Computed values

Task: estimate the rev-vdW-DF2 result for the surface dissociation step CH$_2$N(CH$_2$)CH$_2$CH$_2$N* + * → CH$_2$N(CH)CH$_2$CH$_2$N* + H* on Co/Si-terminated CoSi$_2$(110).
Answer: C-H distance in the transition state (breaking bond) 1.70 Å, magnitude of the transition state's imaginary frequency (rigid slab) 682 cm-1, net Bader charge on the adsorbate in the transition state -2.70 e and zero-point correction to the forward barrier -0.20 eV